First-principles data

When Mn2Cu [I4/mmm] is calculated with the RPA on formation and cohesion (on r2SCAN's orbitals) (remark: from α-Mn), the formation energy by the RPA is -0.13 eV per atom.

We ran the RPA on formation and cohesion (on r2SCAN's orbitals) on Ti2W3Ni [P4/mmm] and found that its formation energy by the RPA is -0.10 eV per atom and its cohesive energy by the RPA is 6.56 eV per atom.

We ran the RPA on formation and cohesion (on r2SCAN's orbitals) on CuNiF8 [Imm2] and found that its formation energy by the RPA is -1.07 eV per atom and its cohesive energy by the RPA is 2.40 eV per atom.

When BeSO4 [I-4] is calculated with the RPA on formation and cohesion (on r2SCAN's orbitals), the formation energy by the RPA is -1.96 eV per atom and the cohesive energy by the RPA is 4.59 eV per atom. As measured, it has a formation enthalpy of -288.05 kcal/mol, or -2.0818 eV/atom (α, 298 K).

We ran the RPA on formation and cohesion (on r2SCAN's orbitals) on luzonite-type InGa3P4 [P-43m] (remark: from fcc In) and found that its formation energy by the RPA is -0.45 eV per atom.

We ran the RPA on formation and cohesion (on r2SCAN's orbitals) on rock salt tin selenide [Fm-3m] (remark: from white Sn) and found that its formation energy by the RPA is -0.45 eV per atom. Measurements on SnSe (Pnma) find a formation enthalpy of -88.7 kJ/mol (298.15 K).

When YPtAl [P-6m2] is calculated with the RPA on formation and cohesion (on r2SCAN's orbitals), the formation energy by the RPA is -1.06 eV per atom and the cohesive energy by the RPA is 5.42 eV per atom.

We ran the RPA on formation and cohesion (on r2SCAN's orbitals) on LiAlB4C4 [P63mc] and found that its formation energy by the RPA is -0.21 eV per atom and its cohesive energy by the RPA is 5.75 eV per atom.

We ran the RPA on formation and cohesion (on r2SCAN's orbitals) on fergusonite YNbO4 [C2/c] and found that its formation energy by the RPA is -3.40 eV per atom and its cohesive energy by the RPA is 6.91 eV per atom.

When BaLa2SnTe2 [P-3m1] is calculated with the RPA on formation and cohesion (on r2SCAN's orbitals) (remark: from white Sn), the formation energy by the RPA is -1.55 eV per atom.

When Y2PdAs2 [P6_3/mmc] is calculated with the RPA on formation and cohesion (on r2SCAN's orbitals) (remark: from grey As), the formation energy by the RPA is -1.46 eV per atom.

We ran the RPA on formation and cohesion (on r2SCAN's orbitals) on AlSi2C2N [Cmc2_1] and found that its formation energy by the RPA is -0.73 eV per atom and its cohesive energy by the RPA is 5.92 eV per atom.

We ran the RPA on formation and cohesion (on r2SCAN's orbitals) on MgB2C3 [C2/c] and found that its formation energy by the RPA is -0.18 eV per atom and its cohesive energy by the RPA is 5.82 eV per atom.

When BaSi(PO4)2 [C2/m] is calculated with the RPA on formation and cohesion (on r2SCAN's orbitals), the formation energy by the RPA is -2.83 eV per atom and the cohesive energy by the RPA is 5.55 eV per atom.

We ran the RPA on formation and cohesion (on r2SCAN's orbitals) on La2GaP [Cmcm] and found that its formation energy by the RPA is -1.14 eV per atom.

We ran the RPA on formation and cohesion (on r2SCAN's orbitals) on LiMgVO4 [Cmcm] and found that its formation energy by the RPA is -2.65 eV per atom.

When TiMo2N4 [Pnnm] is calculated with the RPA on formation and cohesion (on r2SCAN's orbitals) (remark: from hcp Ti), the formation energy by the RPA is -0.84 eV per atom.

When Si2O3Se [Ima2] is calculated with the RPA on formation and cohesion (on r2SCAN's orbitals), the formation energy by the RPA is -2.36 eV per atom and the cohesive energy by the RPA is 5.47 eV per atom.

When ilmenite sodium antimonate [R-3] is calculated with the RPA on formation and cohesion (on r2SCAN's orbitals), the formation energy by the RPA is -1.82 eV per atom and the cohesive energy by the RPA is 4.04 eV per atom.

We ran the RPA on formation and cohesion (on r2SCAN's orbitals) on TiCuSi [Pnma] (remark: from hcp Ti) and found that its formation energy by the RPA is -0.49 eV per atom.

We ran the RPA on formation and cohesion (on r2SCAN's orbitals) on Ca2SnS4 [P-4] (remark: from white Sn) and found that its formation energy by the RPA is -1.57 eV per atom.

We ran the RPA on formation and cohesion (on r2SCAN's orbitals) on carbon dioxide [P4_2/mnm] and found that its formation energy by the RPA is -1.38 eV per atom and its cohesive energy by the RPA is 5.39 eV per atom.

We ran the RPA on formation and cohesion (on r2SCAN's orbitals) on MgAl2SiN4 [Pmn2_1] and found that its formation energy by the RPA is -1.46 eV per atom and its cohesive energy by the RPA is 5.38 eV per atom.

When Sc4PtSi4 [C2/m] is calculated with the RPA on formation and cohesion (on r2SCAN's orbitals), the formation energy by the RPA is -0.91 eV per atom and the cohesive energy by the RPA is 5.27 eV per atom.

We ran the RPA on formation and cohesion (on r2SCAN's orbitals) on orthorhombic BaSi2 [Pnma] and found that its formation energy by the RPA is -0.41 eV per atom and its cohesive energy by the RPA is 3.99 eV per atom. In the lab, BaSi2 (Pnma) shows a formation enthalpy of -36.6 kcal/mol (298 K).

When cesium monoantimonide [P2_12_12_1] is calculated with the RPA on formation and cohesion (on r2SCAN's orbitals), the formation energy by the RPA is -0.58 eV per atom.

We ran the RPA on formation and cohesion (on r2SCAN's orbitals) on NaSb2Si2O6N [R32] and found that its formation energy by the RPA is -1.93 eV per atom and its cohesive energy by the RPA is 4.84 eV per atom.

We ran the RPA on formation and cohesion (on r2SCAN's orbitals) on B24C3O2 [Cm] and found that its formation energy by the RPA is -0.43 eV per atom and its cohesive energy by the RPA is 5.96 eV per atom.

When NaSbF6 [R-3] is calculated with the RPA on formation and cohesion (on r2SCAN's orbitals), the formation energy by the RPA is -2.63 eV per atom and the cohesive energy by the RPA is 3.64 eV per atom. Experiment gives NaSbF6 (Fm-3m) a formation enthalpy of -2060 kJ/mol (298 K).

We ran the RPA on formation and cohesion (on r2SCAN's orbitals) on Sc4C3 [I-43d] and found that its formation energy by the RPA is -0.64 eV per atom and its cohesive energy by the RPA is 5.94 eV per atom.

When ScNiC2 [Amm2] is calculated with the RPA on formation and cohesion (on r2SCAN's orbitals), the formation energy by the RPA is -0.34 eV per atom and the cohesive energy by the RPA is 5.94 eV per atom.

When Sc2RhSi2 [C2/m] is calculated with the RPA on formation and cohesion (on r2SCAN's orbitals), the formation energy by the RPA is -0.96 eV per atom and the cohesive energy by the RPA is 5.45 eV per atom.